Computed values

DFT-PBEsol gives the B interstitial (B_{i}) in NbSi2 (niobium disilicide) in P6222, No. 180 (remark: not checked against measurements) a formation energy relative to the most stable B site in the extreme Nb-rich limit, where a native defect has zero formation energy of 0.60 eV, a formation energy relative to the most stable B site in the extreme Si-rich limit, where a native defect has zero formation energy of 0.00 eV and an E_f − E_f,min for B sites at mid-range chemical potentials of 0.00 eV.

r2SCAN + T-matrix and Boltzmann transport predicts that a Sb dopant on a Ga site (Sb_{Ga}) in cubic gallium(III) phosphide (+2 charge state, 1 × 10²⁰ defects per cm³, excluding phonon scattering by free carriers) (remark: this method missed its lab check on dopants that give free carriers; the defect's scattering is probably a little low) has a lattice thermal conductivity (LTC) at T = 200 K of 83.1 W/m-K, a lattice thermal conductivity (LTC) at T = 400 K of 44.5 W/m-K and a lattice thermal conductivity (LTC) at T = 600 K of 30.6 W/m-K.

CCSD(T)//ωB97X-D3(BJ) predicts that the gas-phase dissociative electron attachment e⁻ + Ge(SiH3) → Ge + SiH3⁻ (remark: not checked against measurements; an atom's spin-orbit lowering may be too small) has a thermochemical reaction threshold ΔE(0 K) of 0.93 eV.

r2SCAN on HSE06 geometries gives a C dopant on an Al site complexed with an Al vacancy (C_{Al}–V_{Al}) in sapphire (aluminium oxide) (charge +2, spin 2, about C1 symmetry, nucleus: C with 3 O at 1.28 to 1.29 Å, part of the defect, 6.49 Å from the atom with the most spin) (remark: the ground state is unsure; in a test radical the isotropic part was over 25% off the all-electron value) a carbon-13 contact hyperfine coupling of -0.02 MHz and an anisotropic ¹³C HFC A_aniso (A∥ = A_iso + 2A_aniso) of 0.20 MHz.

r2SCAN+rVV10 gives a gain peak (mostly the umbrella of CH3 bonded to C) in the infrared difference spectrum (after less before, reacting groups only, field normal to the surface, 20 cm-1 line width) of the step EtSH → SEt* + H* (EtSH dissociates at a bond to H) on clean Co(0001) surface (0.8 nm² supercell) (remark: not checked against measurements; the product may have lower forms) an integrated absorption intensity A gained per cell, as for one IR line of equal height of 1.1 km/mol.

rev-vdW-DF2 predicts that the dissociation of adsorbed SiCl3I into adsorbed SiCl2I and Cl on the Ni/Si-terminated NiSi(111) surface (remark: not checked against measurements) has a reaction energy E_rxn, non-interacting separate adsorbates of -1.64 eV.

DD-RSH-CAM predicts that a Ge dopant on a Zr site (Ge_{Zr}) in t-zirconium oxide (remark: this charge state isn't settled) has a Ge–O nearest-neighbour bond length for charge +4 of 1.79 Å, an off-centre displacement of the Ge atom at charge +4 of 0.07 Å, a Ge–O nearest-neighbour bond length for charge +2 of 1.79 Å, an off-centre displacement of the Ge atom at charge +2 of 0.06 Å, a Ge–O nearest-neighbour bond length for charge 0 of 1.78 Å and an off-centre displacement of the Ge atom at charge 0 of 0.00 Å.

DFT (r2SCAN) gives Ga and Gd co-doped wurtzite AlN (12.5% and 12.5% of cation sites, respectively) (unstressed, disorder represented by a single Al36Ga6Gd6N48 quasirandom cell) (remark: the same calculation in r2SCAN+rVV10 missed its lab check) a k_t^2 of 6.5 %.